DFT results

PET-OMat-S (machine-learned potential) predicts that MoVC (I$\bar{4}$m2) has a shear modulus (Hill average) of 104.8 GPa, a Young's modulus (Hill average) of 270.3 GPa, an elastic constant C11 of 469.7 GPa, an elastic constant C12 of 154.3 GPa, an elastic constant C13 of 131.2 GPa and an elastic constant C33 of 252.2 GPa.